First-principles data

reaction Ru(C6H6)(chd)* + O* → Ru(cyclo[CH2CHCHCHCHCH])(C6H6)* + OH* on Ru(0001) precovered with 5.0 O per nm², 1.59 nm² cell, chd: 1,3-cyclohexadiene by harmonic transition-state theory on RPBE//rev-vdW-DF2 (remark: may be too fast, as any rise to the separated fragments isn't counted) → log10 of the forward rate constant in s⁻¹ (200 °C, per site at unit coverages) 4.7, log10 of the forward rate constant in s⁻¹ (300 °C, per site at unit coverages) 6.2, log10 of the forward rate constant in s⁻¹ (400 °C, per site at unit coverages) 7.3
the reaction MoHCp(CO)3* → MoCp(CO)3* + H* on Mo(110) by harmonic transition-state theory on optB88-vdW//rev-vdW-DF2 (remark: the same calculation in rev-vdW-DF2 missed its lab check on barriers; it probably has a faster way to split) → log10 of the forward rate constant in s⁻¹ (200 °C) 13.0, log10 of the forward rate constant in s⁻¹ (300 °C) 13.1, log10 of the forward rate constant in s⁻¹ (400 °C) 13.1, log10 of the backward rate constant in s⁻¹ (300 °C, per site at unit coverages) 3.8, log10 of the reaction probability per collision from the gas (300 °C) 0.0